PdPt [#59] was studied in GGA-PBEsol, where its lattice constant a equals 2.748 Å, its lattice constant b equals 3.893 Å, its c-axis length equals 5.509 Å, its crystallographic density Dx equals 16.99 g/cm³ and its average nearest-neighbour interatomic distance equals 2.748 Å.

Within PET-MAD-S 1.6 (machine-learned potential), Ga5Al3As8 [R3m] (+0.5% uniaxial strain along [11-20]) is found to have an E_strained − E_unstrained of 0.179 meV atom⁻¹ and a stress along the uniaxial loading direction (positive for tension) of 0.512 GPa.

Within PET-OMAD-S (machine-learned potential), Ga8N4As3Sb [P3m1] is found to have a bulk modulus of 85 GPa.

Ga₇P₄Sb₃ [#160] ((112̄0) biaxial strain, ε∥ = +1.5%, ε⊥ = 0) was studied in r²SCAN, where its average nearest-neighbour interatomic distance equals 2.452 Å, its shortest center-to-vertex distance in the Sb coordination polyhedron equals 2.577 Å and its maximum first-shell Sb–neighbour separation r_max equals 2.697 Å.